Computed values

- Si(111), with one OH on each top Si atom, reaction O-H* + InMe3 → O-InMe2* + CH4 (first ligand exchange), 1.15 nm² cell: r²SCAN+rVV10 d(In–O) of the new bond in the product 2.07 Å
- hydroxylated bixbyite In2O3(111), with 3.4 bridging OH per nm², reaction O-H* + O-In(acac)2* → (O)2In(acac)* + Hacac (later ligand exchange; following O-H* + In(acac)3 → O-In(acac)2* + Hacac; the grafted In is bonded to one O and one OH of the surface), 1.78 nm² cell: r²SCAN+rVV10 (remark: may be largely strain) d(In-O) of the new bond, product 2.15 Å